Relaxed structures from a DFT study of N on O's site near the interface of amorphous Al2O3 on amorphous In3GaZn2O8

They can include metastable forms and reference structures, such as a clean host or a free molecule. Learned potentials proposed many of the starting structures, and made any amorphous part.

A periodic cell (Al104Ga20In60NO315Zn40, net moment 1 μB), relaxed in HSE06:
540
Lattice="11 11 0 -11 11 0 0 0 26.1985" pbc="T T T"
O -3.463 9.453 0.247
O 7.541 9.481 0.248
O 0.332 10.054 0.205
O 0.337 21.065 0.205
In -2.749 3.521 0.397
In -2.771 14.519 0.411
O -5.47 7.169 0.609
O 5.533 7.205 0.626
In 2.59 3.752 0.658
In 2.582 14.743 0.664
Zn -4.068 11.213 0.808
Zn 6.929 11.238 0.803
Zn -7.41 11.332 0.773
Zn 3.607 11.337 0.774
O -1.754 5.167 1.022
Ga -5.259 5.29 1.05
O -1.746 16.154 1.035
In 3.464 7.47 1.1
O 1.313 7.706 1.137
In -1.617 9.081 1.081
O -5.009 14.171 1.133
O 5.997 14.197 1.144
Ga -5.255 16.322 1.052
In 3.464 18.459 1.093
O 1.313 18.712 1.138
In -1.619 20.095 1.087
O 3.877 5.225 1.415
In 0.107 6.001 1.42
O 3.87 16.215 1.419
In 0.103 17.01 1.426
Zn 0.064 2.409 1.614
Zn 0.053 13.409 1.621
O -1.809 2.256 1.711
O -7.729 9.666 1.746
O 3.272 9.67 1.75
O -1.818 13.249 1.712
O -7.699 13.03 1.917
O 3.306 13.029 1.922
Zn -9.666 9.707 1.953
Zn 1.334 9.712 1.951
O 1.057 3.971 2.271
O 1.058 14.956 2.283
O -1.53 7.48 2.404
O -5.137 11.116 2.435
O 5.863 11.131 2.432
O -1.536 18.487 2.405
O -2.138 10.49 2.577
O 8.864 10.499 2.586
O -10.129 11.79 2.576
O 0.869 11.784 2.573
Zn -2.525 5.72 2.726
Zn -2.525 16.721 2.729
O -4.464 5.665 2.752
In -5.637 13.117 2.774
In 5.363 13.128 2.779
O -4.466 16.667 2.756
O -7.085 7.26 3.147
O 3.917 7.261 3.153
Zn 4.135 5.168 3.422
Zn 4.128 16.172 3.422
Zn -2.117 2.703 3.543
Ga -0.67 11.076 3.503
Ga 10.335 11.082 3.508
Ga -8.645 12.532 3.479
Ga 2.351 12.53 3.477
Zn -2.12 13.702 3.545
O 0.58 6.492 3.611
In -6.734 9.435 3.578
O 0.255 9.43 3.636
In 4.262 9.435 3.585
O 0.574 17.492 3.608
O 0.255 20.434 3.635
O -1.55 4.488 4.024
O -3.834 12.952 3.953
O 7.168 12.958 3.954
O -1.556 15.486 4.028
Ga -0.789 7.723 4.112
Ga -0.793 18.726 4.113
O -4.86 8.922 4.197
O 6.14 8.929 4.196
In -3.739 10.692 4.158
In 7.262 10.697 4.157
O -6.258 14.499 4.176
O 4.74 14.507 4.185
In 0.659 4.426 4.312
Zn 2.323 7.091 4.301
O -7.469 11.339 4.287
O 3.525 11.336 4.291
In 0.654 15.424 4.316
Zn 2.32 18.093 4.295
O -0.957 1.473 4.62
In -4.562 6.897 4.583
In 6.436 6.903 4.588
O -0.958 12.468 4.614
O 2.678 5.257 4.837
O 2.671 16.26 4.836
O 1.777 2.572 4.887
O 1.778 13.569 4.887
O -2.452 7.133 4.997
O -2.456 18.136 4.998
O -8.056 8.691 5.226
O 2.943 8.69 5.234
Zn 1.185 9.48 5.389
Zn 1.187 20.48 5.388
O -2.177 10.164 5.592
O 8.822 10.167 5.598
In -4.688 13.883 5.614
In 6.317 13.882 5.62
O -4.134 4.993 5.682
O -4.14 15.995 5.682
O -0.16 8.091 5.893
O -0.16 19.092 5.89
Zn -6.67 11.505 6.045
O -4.651 11.487 5.993
Zn 4.331 11.506 6.045
O 6.351 11.49 5.993
In -2.031 4.973 6.058
In -2.036 15.973 6.059
In 3.117 3.88 6.231
In 3.123 14.875 6.219
O 0.118 4.852 6.286
O -5.832 6.933 6.262
O 5.17 6.939 6.27
O 0.113 15.853 6.287
Zn 1.165 1.588 6.526
In -1.844 12.04 6.483
In 9.157 12.041 6.489
Zn 1.166 12.583 6.524
O -6.48 13.39 6.61
O 4.525 13.389 6.61
O -2.886 13.941 6.747
O -2.881 2.943 6.752
In -2.117 8.399 6.83
In -2.117 19.402 6.836
O 1.162 10.65 6.874
O -9.832 10.653 6.87
Zn 0.377 6.57 7.067
In -7.107 8.249 7.115
In 3.891 8.252 7.123
Zn 0.375 17.571 7.065
Zn -5.139 5.468 7.31
Zn -5.143 16.467 7.313
O -0.399 2.027 7.498
O -0.4 13.029 7.488
O -1.649 6.409 7.639
O -6.68 10.28 7.597
O 4.32 10.284 7.6
O -1.653 17.41 7.637
O 2.129 13.815 7.748
O 2.127 2.817 7.757
O 1.784 7.756 7.866
O 1.788 18.759 7.857
O -3.82 8.732 7.964
O 7.179 8.739 7.97
In -4.556 10.749 7.998
In 6.444 10.754 7.999
O 4.168 4.707 8.082
O 4.172 15.707 8.076
Ga 0.932 9.462 8.226
Ga 0.936 20.464 8.221
O -2.636 11.547 8.394
O 8.364 11.552 8.402
In -6.994 13.523 8.702
In 4.007 13.529 8.699
O -0.817 9.138 8.794
In -3.223 13.764 8.844
In 7.781 13.772 8.85
O -0.814 20.134 8.779
O -4.176 4.818 8.917
O -5.044 12.704 8.928
O 5.959 12.711 8.925
O -4.181 15.811 8.918
In 0.368 2.996 9.114
In 0.369 13.996 9.104
Zn -2.363 5.588 9.249
O -6.624 8.015 9.21
O 4.372 8.022 9.218
Zn -2.369 16.584 9.245
O -1.565 3.833 9.715
O -1.567 14.828 9.699
Zn 2.261 7.506 9.816
O -9.167 9.635 9.833
O 1.832 9.638 9.834
In -7.032 10.084 9.85
Zn 2.262 18.51 9.808
In -4.447 8.133 9.858
In 6.551 8.143 9.865
In 3.965 10.09 9.851
In 4.804 5.206 10.046
O -7.71 12.039 9.973
O 3.291 12.049 9.976
In 4.803 16.21 10.04
O -4.922 10.158 10.169
O 6.075 10.17 10.172
In -1.73 11.081 10.184
In 9.269 11.091 10.191
O -0.109 1.295 10.339
Ga -0.863 8.056 10.345
O -0.114 12.295 10.329
Ga -0.864 19.054 10.329
O 1.79 3.768 10.397
O -2.509 7.193 10.406
O 1.806 14.763 10.377
O -2.511 18.193 10.397
O 0.51 6.915 10.636
O 0.509 17.912 10.617
Zn -9.456 11.433 10.665
Zn 1.54 11.435 10.659
O -6.408 14.257 10.712
O 4.601 14.262 10.707
Zn -5.051 12.646 10.929
Zn 5.951 12.647 10.922
O -3.035 12.669 10.879
O 7.968 12.681 10.889
O 3.19 6.316 11.049
O 3.193 17.321 11.042
O -5.012 6.512 11.13
O 5.986 6.515 11.128
O -1.173 9.516 11.523
O -1.172 20.515 11.509
Ga -8.038 13.821 11.574
Ga 2.969 13.812 11.564
In 1.403 16.332 11.825
In -1.795 2.979 11.884
In 1.394 5.336 11.851
In -1.799 13.971 11.864
O -7.286 9.531 12.014
O 3.709 9.537 12.014
Zn -3.159 17.409 12.14
Zn -3.161 6.42 12.155
In -6.537 7.48 12.288
In 4.461 7.485 12.285
O -8.9 12.349 12.308
O 2.097 12.347 12.302
O -0.168 4.002 12.441
O -0.159 14.99 12.394
O -3.053 4.557 12.625
O -3.081 15.538 12.577
O -4.795 8.539 12.731
O 6.203 8.55 12.714
O -5.654 12.216 12.693
O 5.339 12.228 12.687
O 2.885 4.144 12.85
Zn -5.492 10.329 12.802
Zn 5.5 10.339 12.795
O 2.892 15.141 12.836
O -0.975 1.423 13.312
Ga -1.097 8.976 13.308
O -0.984 12.419 13.302
Ga -1.093 19.975 13.293
O -2.324 7.595 13.511
O -2.324 18.594 13.491
Ga 0.846 1.456 13.607
Ga 0.835 12.455 13.591
O 0.607 8.399 13.749
In -8.544 9.449 13.662
In 2.45 9.453 13.66
O 0.61 19.399 13.734
O 0.862 5.689 14.003
O 3.397 7.534 14.008
O 0.859 16.689 13.967
O 3.396 18.525 14.008
Al -0.055 15.227 14.115
Al -0.048 4.226 14.166
Ga -5.105 13.039 14.213
Ga 5.895 13.051 14.202
O -5.33 14.881 14.233
Al -3.489 4.219 14.297
O 5.671 14.894 14.25
Al -3.489 15.218 14.265
Zn 3.845 4.478 14.384
Zn 3.834 15.482 14.378
O -3.301 13.418 14.457
O 7.701 13.421 14.459
In -3.893 8.512 14.603
In 7.11 8.517 14.582
O -9.65 10.965 14.569
O 1.346 10.973 14.564
O 0.945 2.896 14.746
O -4.657 10.459 14.69
O 6.344 10.465 14.675
O 0.934 13.905 14.719
O -1.587 9.946 14.828
O 9.418 9.947 14.811
O -1.58 15.513 14.948
Al 0.73 18.091 14.931
Al 0.732 7.1 14.954
O -1.553 4.489 15.063
In -1.868 12.09 15.207
In 9.141 12.092 15.211
O -3.74 16.713 15.335
O -3.725 5.696 15.374
O -7.959 9.371 15.731
O 3.04 9.382 15.728
O -0.817 18.259 15.837
O 4.045 5.779 15.914
O -0.809 7.265 15.866
Al -7.382 7.623 15.856
Al 3.621 7.636 15.855
O 5.61 7.691 15.948
O -5.749 12.577 15.94
O 5.239 12.584 15.922
O 4.038 16.768 15.919
Al -2.036 16.955 15.903
Al -2.035 5.971 15.966
O -5.392 7.677 15.955
O 1.909 6.878 16.216
O 1.897 17.863 16.201
O 3.016 3.533 16.295
Al -1.248 8.973 16.308
Al -9.191 10.526 16.274
Al 1.808 10.538 16.269
Al -4.856 11.066 16.307
Al 6.14 11.08 16.286
O 3.002 14.532 16.279
Al -1.247 19.966 16.285
Al -5.243 5.857 16.403
Al 5.766 5.87 16.396
Al 1.227 2.648 16.508
Al 1.211 13.652 16.475
O -2.936 8.48 16.622
O 8.062 8.508 16.604
O -0.614 2.072 16.683
Al 2.377 5.198 16.706
O -0.622 13.079 16.661
Al 2.362 16.191 16.709
O -3.174 11.405 16.796
O 7.817 11.425 16.784
O 0.274 9.733 16.941
O -8.947 12.145 16.885
O 2.036 12.159 16.885
O 0.267 20.721 16.941
O 0.652 4.321 17.046
Al -6.451 13.88 16.966
Al 4.535 13.88 16.953
O 0.641 15.309 17.048
O -5.256 15.199 17.203
O 5.731 15.188 17.229
Al -1.222 3.594 17.385
O -5.519 9.848 17.4
O 5.472 9.872 17.383
Al -1.225 14.573 17.418
O -2.107 5.179 17.549
Al -4.475 8.279 17.494
Al 6.521 8.316 17.463
O -2.118 16.145 17.467
O -2.957 13.881 17.836
O 8.041 13.907 17.823
O -7.179 7.752 17.864
O 3.839 7.768 17.869
O -4.387 6.414 17.968
O -4.373 17.444 17.979
Al -3.738 4.475 18.114
Al -3.727 15.469 18.095
O -8.434 10.262 18.222
O 2.574 10.282 18.217
Al -6.937 9.406 18.34
Al 4.067 9.424 18.34
Al 7.907 12.253 18.338
Al -3.091 12.23 18.354
O 2.537 5.319 18.458
O -6.795 13.046 18.463
O 4.198 13.054 18.451
O 2.519 16.313 18.461
Al 0.821 9.637 18.679
Al -8.457 12.145 18.709
Al 2.541 12.157 18.71
Al 0.806 20.619 18.68
O 1.423 2.58 18.81
O 1.428 13.58 18.842
Al 2.697 6.979 18.957
Al 2.683 17.971 18.959
Al 1.092 4.385 19.081
Al 1.082 15.376 19.095
O -0.801 3.511 19.18
O 1.319 8.021 19.171
O -4.2 8.555 19.246
O 6.811 8.633 19.215
O -4.541 11.622 19.171
O 6.456 11.65 19.163
O -0.791 14.489 19.197
O 1.293 18.998 19.166
O -0.859 9.109 19.279
O -0.881 20.086 19.294
O -1.675 11.897 19.369
O 9.315 11.906 19.355
Al -0.123 1.867 19.535
O 0.03 5.775 19.451
O -0.005 16.752 19.461
O -10.253 11.206 19.566
O 0.768 11.211 19.586
Al -0.111 12.854 19.561
Al -3.805 6.827 19.695
Al -3.834 17.951 19.678
O -3.517 4.77 19.87
Al -1.579 5.063 19.944
Al -0.351 7.458 19.912
N -3.494 15.598 19.947
Al -0.37 18.433 19.919
O -2.092 6.831 20.03
Al -5.939 12.559 19.981
Al 5.061 12.589 19.967
Al -1.58 15.999 20.014
O -2.148 17.773 20.043
O -6.498 9.375 20.131
O 4.511 9.399 20.134
Al -4.646 10.012 20.285
Al 6.354 10.063 20.284
Al -1.532 10.371 20.269
Al 9.469 10.382 20.26
O -7.671 11.893 20.396
O 3.344 11.914 20.393
O 3.425 6.803 20.552
O 3.404 17.801 20.555
O 1.825 4.336 20.904
O -5.096 6.416 20.867
O 5.937 6.436 20.857
O 1.809 15.341 20.921
O -5.137 13.831 21.015
O 5.892 13.875 20.972
O -3.049 10.23 21.06
O 7.952 10.252 21.058
O 0.432 1.921 21.272
Al -6.2 7.794 21.288
Al 4.804 7.804 21.298
O 0.424 12.916 21.301
Al -4.873 15.656 21.34
Al 6.114 15.67 21.325
O -5.461 11.369 21.383
O 5.551 11.413 21.383
O -8.951 9.838 21.547
Al -7.231 10.495 21.477
Al 3.774 10.523 21.474
Al -10.069 11.207 21.464
Al 0.928 11.202 21.486
O -1.182 4.659 21.625
Al 2.926 5.522 21.649
O 0.129 7.453 21.625
O 2.065 9.85 21.563
O 0.116 18.435 21.63
O 10.385 10.431 21.743
O -1.137 15.631 21.685
Al 2.917 16.522 21.657
O -0.615 10.419 21.753
O 6.146 8.831 21.946
O -4.857 8.808 21.952
Al 1.353 3.12 22.087
Al 1.346 14.122 22.106
O 4.346 4.61 22.227
O 4.332 15.597 22.221
Al -4.519 12.677 22.324
Al 6.49 12.72 22.306
Al 1.675 8.174 22.395
Al 1.666 19.176 22.389
Al 0.084 5.776 22.515
O -7.402 8.295 22.578
O 3.601 8.28 22.587
Al -3.478 9.595 22.645
Al 7.528 9.613 22.644
Al 0.097 16.77 22.559
O -2.862 13.307 22.707
O 8.148 13.323 22.695
O -3.844 4.877 22.832
O 1.858 6.323 22.801
O 1.865 17.337 22.816
O -3.851 15.874 22.878
Al -2.195 4.135 22.982
O -8.26 13.439 23.012
O 2.739 13.421 23.011
Al -2.216 15.112 22.993
O 0.61 4.064 23.331
O -7.052 10.929 23.288
O 3.961 10.936 23.286
Al -0.593 10 23.443
O -10.006 11.434 23.43
O 0.993 11.423 23.447
O 0.653 15.071 23.373
Al -0.587 21.012 23.432
O -2.067 8.91 23.47
Al -6.871 14.413 23.519
Al 4.114 14.411 23.521
O -2.06 19.922 23.461
O -4.015 11.09 23.551
O 7.002 11.11 23.555
O -1.226 5.9 23.749
O -5.444 13.381 23.707
O 5.56 13.402 23.69
O -1.21 16.912 23.786
O 0.706 8.812 23.862
Al -8.375 11.878 23.875
Al 2.627 11.867 23.883
O 0.705 19.82 23.859
O -6.038 6.445 24.088
O 4.97 6.457 24.114
Al -4.494 5.767 24.238
Al -6.904 7.91 24.207
Al 4.105 7.923 24.219
Al -5.623 10.799 24.337
Al 5.389 10.825 24.337
Al -2.457 12.538 24.272
Al 8.531 12.532 24.257
Al -4.482 16.788 24.266
Al -1.8 7.388 24.411
Al -1.794 18.407 24.415
O -1.673 3.373 24.602
O -1.195 11.326 24.57
O 9.808 11.334 24.561
O -1.673 14.363 24.609
O -3.491 7.117 24.838
O -5.657 9.098 24.806
O 5.347 9.123 24.808
O -3.487 18.152 24.843
Al 0.064 3.829 24.966
Al 0.06 14.832 24.987
O -7.005 14.385 25.305
O 3.987 14.388 25.304
O 2.776 19.052 25.346
Al 0.512 0.595 25.352
O 2.779 8.059 25.351
Al 0.514 11.59 25.359
O -8.671 11.617 25.548
O -4.431 4.621 25.584
Al 0.977 8.405 25.623
O 2.333 11.607 25.557
O -3.56 12.786 25.648
O 7.444 12.8 25.645
Al -5.346 13.545 25.602
Al 5.67 13.593 25.591
O -4.404 15.671 25.631
Al 0.976 19.414 25.623
O -0.783 7.777 25.788
Al -4.499 8.21 25.814
Al 6.503 8.238 25.822
O -5.833 11.738 25.832
O 5.173 11.771 25.827
O -0.784 18.796 25.796
O 0.428 2.31 25.853
O 0.431 13.306 25.863
O 1.013 4.92 25.977
O 1.009 15.922 25.999
